DFT results

- hydroxylated α-Al2O3(0001), with 15.3 bridging OH per nm², N atom (in a molecule with no bond to the surface; bonded to H, C and N; donating an H bond to O) of intact adsorbed 1,2,4-triazole, coverage 0.73 per nm²: r2SCAN on r2SCAN+rVV10 geometries Q_Bader of N (ground state) -0.93 e, q_Bader(N) with the core hole (hole charge included) -0.96 e, increase in the adsorbate's Bader electron population with the core hole (an overestimate of the charge transfer) 0.10
- clean (100) surface of germanium with p(2×2) ordering of buckled dimers, N atom (in NH2; bonded to 2 H, and to Ge of the surface) of the adsorbed product of the step NH3 → NH2* + H* (NH3 dissociates at a bond to H), coverage 0.78 per nm²: r2SCAN on r2SCAN+rVV10 geometries (remark: the product may have lower forms) Q_Bader of N (ground state) -1.30 e, q_Bader(N) with the core hole (hole charge included) -1.28 e, increase in the adsorbate's Bader electron population with the core hole (an overestimate of the charge transfer) 0.39
- h-BN, Mg_{B}-Mg_{B} pair, at the measured lattice, charge -2: DFT-r2SCAN Bader charge of one N atom 1.2 Å from the defect center -2.23 e, Bader charge of one B atom 2.0 Å from the defect center 2.20 e, Bader charge of one N atom 2.2 Å from the defect center -2.23 e, Bader charge of one N atom 2.3 Å from the defect center -2.21 e, Bader charge of one B atom 2.5 Å from the defect center 2.25 e, Bader charge of one N atom 2.7 Å from the defect center -2.22 e
- pristine AlN (10-10) facet, surface N atom (bonded to 3 Al, and to Zn of the adsorbate; level with the adsorbate-free surface's top heavy atom) beside the adsorbed product of the step ZnEt2 → ZnEt* + Et*, coverage 1.08 per nm²: r2SCAN on r2SCAN+rVV10 geometries (remark: the product may have lower forms) Q_Bader of N (ground state) -2.15 e, q_Bader(N) with the core hole (hole charge included) -1.65 e
- bare C54-TiSi2(001), N atom (bonded to 2 C and Si; one of 3 alike) of intact adsorbed SiH(NMe2)3, coverage 0.64 per nm²: r2SCAN on r2SCAN+rVV10 geometries (remark: the thin slab distorts; the surface is metastable, as it has a lower form) Q_Bader of N (ground state) -1.58 e, CLS_max − CLS_min for N 1s over like atoms (initial state) 0.43 eV
- wurtzite GaN (P63mc), interstitial W, charge 0: DFT-r2SCAN (remark: metastable, as the same atoms form a lower defect) Bader charge of one N atom 1.8 Å from the defect center -1.44 e, Bader charge of one N atom 2.2 Å from the defect center -1.62 e, Bader charge of one N atom 2.3 Å from the defect center -1.62 e, mean QTAIM charge q(Ga) of 2 atoms 2.3 Å from the centre of the defect 1.10 e, Bader charge of one Ga atom 2.5 Å from the defect center 1.55 e, Bader charge of one Ga atom 2.7 Å from the defect center 1.58 e
- β-Si3N4(0001) with 6.0 OH and 6.0 NH per nm², N atom (in C12H33N4Zr; bonded to H, 2 C and Zr; donating an H bond to O) of reacted Zr(NEtMe)4 (turned into C12H33N4Zr (with H from the slab, on O)), coverage 0.67 per nm²: r2SCAN on r2SCAN+rVV10 geometries (remark: the surface is metastable, as it has a lower form; other products may be lower) Q_Bader of N (ground state) -1.21 e, q_Bader(N) with the core hole (hole charge included) -1.22 e, increase in the adsorbate's Bader electron population with the core hole (an overestimate of the charge transfer) 0.08
- clean Co(0001) surface, N atom (bonded to N) of intact adsorbed N2, coverage 1.19 per nm²: r2SCAN on r2SCAN+rVV10 geometries Q_Bader of N (ground state) 0.31 e, q_Bader(N) with the core hole (hole charge included) -0.63 e, ground-state spin moment on the nitrogen atom -0.09 μ_B, on-site spin magnetic moment μ_s of N (XPS final state, with core hole) -0.21 μ_B, increase in the adsorbate's Bader electron population with the core hole (an overestimate of the charge transfer) 1.00
- trimethylsilylated α-cristobalite SiO2(101) (2.4 OSiMe3/nm², 2.4 OH/nm²), N atom (in a molecule with no bond to the surface; bonded to 2 H and N; accepting an H bond from O) of intact adsorbed N2H4, coverage 0.61 per nm²: r2SCAN on r2SCAN+rVV10 geometries (remark: one of several forms of this termination) Q_Bader of N (ground state) -0.81 e, q_Bader(N) with the core hole (hole charge included) -0.98 e, increase in the adsorbate's Bader electron population with the core hole (an overestimate of the charge transfer) 0.16
- OH-covered β-Ga2O3(010) (terminal hydroxyl density 5.8 nm⁻², bridging hydroxyl density 5.8 nm⁻²), N atom (in H3N2; bonded to 2 H and N; accepting an H bond from O, donating an H bond to O) of the adsorbed product of the step OH* + N2H4 → NHNH2* + H2O, coverage 0.73 per nm²: r2SCAN on r2SCAN+rVV10 geometries (remark: the product may have lower forms) Q_Bader of N (ground state) -0.84 e, q_Bader(N) with the core hole (hole charge included) -0.95 e, increase in the adsorbate's Bader electron population with the core hole (an overestimate of the charge transfer) 0.22
- hydroxylated monoclinic ZrO2(-111), with 4.5 bridging OH per nm², N atom (bonded to 2 C) of intact adsorbed 1,2,4-triazole, coverage 0.75 per nm²: r2SCAN on r2SCAN+rVV10 geometries Q_Bader of N (ground state) -1.25 e, q_Bader(N) with the core hole (hole charge included) -1.10 e, increase in the adsorbate's Bader electron population with the core hole (an overestimate of the charge transfer) 0.11
- hydroxylated m-HfO2(001) at a bridging OH coverage of 7.6 nm⁻², N atom (in C4H13HfN2O; bonded to 2 C and Hf; one of 2 alike) of the adsorbed product of the step O-Hf(NMe2)3* + H2O → O-Hf(NMe2)2(OH)* + HNMe2 (earlier: Hf(NMe2)4 binds at O-H and loses NMe2 as HNMe2), coverage 0.95 per nm²: r2SCAN on r2SCAN+rVV10 geometries (remark: the product may have lower forms) Q_Bader of N (ground state) -1.29 e, q_Bader(N) with the core hole (hole charge included) -1.20 e, increase in the adsorbate's Bader electron population with the core hole (an overestimate of the charge transfer) 0.16, CLS_max − CLS_min for N 1s over like atoms (initial state) 0.10 eV
- clean Pt(111) surface, N atom (in C2H6N; bonded to 2 C, and to 2 Pt of the surface) of the adsorbed product of the step Hf(NMe2)4 → Hf(NMe2)3* + NMe2*, coverage 0.94 per nm²: r2SCAN on r2SCAN+rVV10 geometries (remark: the program warned about the relaxation's electronic state; the product may have lower forms) Q_Bader of N (ground state) -0.95 e, q_Bader(N) with the core hole (hole charge included) -1.07 e, increase in the adsorbate's Bader electron population with the core hole (an overestimate of the charge transfer) 0.83
- clean Cu(111) surface, N atom (bonded to C and Mo) of intact adsorbed Mo(NtBu)2(NMe2)2, coverage 0.67 per nm²: r2SCAN on r2SCAN+rVV10 geometries Q_Bader of N (ground state) -1.11 e
- amorphous Ta2O5 sandwiched between TiN(001) electrodes, N atom (bonded to 6 Ti at 2.11 to 2.13 Å; 4.2 Å into the electrode from the electrode's outer plane) in a stack: DFT-r2SCAN (remark: one small model of the interface) topological (Bader) charge of N in the ground state -1.83 e
- cubic GaP, O_{P}-N_{P} pair, charge +1, atom: N with 4 Ga at 1.96 to 2.09 Å, part of the defect: DFT-r2SCAN QTAIM atomic charge of N in the ground state -1.36 e
- OH-terminated amorphous InGaZnO4 (6.9 OH nm⁻²), N atom (in C12H29N3Ta; bonded to 2 C and Ta, and to Ga of the surface) of the adsorbed product of the step O-H* + Ta(NtBu)(NEt2)3 → O-Ta(NtBu)(NEt2)2* + HNEt2, coverage 0.86 per nm²: r2SCAN on r2SCAN+rVV10 geometries (remark: one small patch, and a learned potential made the glass; the surface is metastable, as it has a lower form; the product may have lower forms) Q_Bader of N (ground state) -1.26 e, q_Bader(N) with the core hole (hole charge included) -1.19 e, increase in the adsorbate's Bader electron population with the core hole (an overestimate of the charge transfer) 0.27
- bare wurtzite ZnO(10-10) surface, N atom (in C4H12NSi; bonded to 2 C and Si, and to Zn of the surface) of the adsorbed product of the step SiH2(NEt2)2 → SiH2(NEt2)* + NEt2*, coverage 0.75 per nm²: r2SCAN on r2SCAN+rVV10 geometries (remark: the product may have lower forms) Q_Bader of N (ground state) -1.49 e, q_Bader(N) with the core hole (hole charge included) -1.32 e, increase in the adsorbate's Bader electron population with the core hole (an overestimate of the charge transfer) 0.22
- bare TiN(100), N atom (bonded to 2 H and C, and to Ti of the surface) of intact adsorbed MeNH2, coverage 0.86 per nm²: r2SCAN on r2SCAN+rVV10 geometries Q_Bader of N (ground state) -1.24 e, q_Bader(N) with the core hole (hole charge included) -1.39 e, increase in the adsorbate's Bader electron population with the core hole (an overestimate of the charge transfer) 0.73
- bare MgO(100), N atom (bonded to 2 C and W, and to Mg of the surface; one of 2 alike) of intact adsorbed W(NtBu)2(NMe2)2, coverage 0.57 per nm²: r2SCAN on r2SCAN+rVV10 geometries Q_Bader of N (ground state) -1.27 e, q_Bader(N) with the core hole (hole charge included) -1.21 e, increase in the adsorbate's Bader electron population with the core hole (an overestimate of the charge transfer) 0.13
- clean Ir(111) surface, N atom (bonded to 2 H and C, and to Ir of the surface) of intact adsorbed MeNH2, coverage 0.98 per nm²: r2SCAN on r2SCAN+rVV10 geometries Q_Bader of N (ground state) -1.13 e, q_Bader(N) with the core hole (hole charge included) -1.27 e, increase in the adsorbate's Bader electron population with the core hole (an overestimate of the charge transfer) 0.48
- Cu2O (Pn-3m, cubic), N_{O}-Cl_{O} pair, charge 0, atom: N with 5 Cu at 1.82 to 1.89 Å, part of the defect: DFT-r2SCAN QTAIM atomic charge of N in the ground state -1.20 e
- clean Ru(0001) surface, N atom (bonded to 2 C and Hf) of intact adsorbed Hf(NEt2)4, coverage 0.63 per nm²: r2SCAN on r2SCAN+rVV10 geometries (remark: the hole is probably overscreened in this small cell; a charge-transfer final state, so the main line may lie higher) q_Bader(N) with the core hole (hole charge included) -1.19 e, increase in the adsorbate's Bader electron population with the core hole (an overestimate of the charge transfer) 0.67
- bare Al(111), N atom (bonded to 2 C and Sn; one of 2 alike) of intact adsorbed Sn(NMe2)4, coverage 0.91 per nm²: r2SCAN on r2SCAN+rVV10 geometries (remark: partly dissociated, with a bond stretched by over 18%; at best metastable, as a reacted form is lower; a charge-transfer final state, so the main line may lie higher) q_Bader(N) with the core hole (hole charge included) -1.19 e, increase in the adsorbate's Bader electron population with the core hole (an overestimate of the charge transfer) 0.62